Calculated properties

La$_2$ZnTi$_2$O$_8$ (space group P-4m2) was studied in r²SCAN, where its number of electrons in occupied 3d states per Ti atom equals 2.0, its occupied Ti 3d band centre relative to the VBM equals -3.40 eV, its number of electrons in occupied 2p states per O atom equals 4.9 and its occupied O 2p band centre relative to the VBM equals -2.22 eV.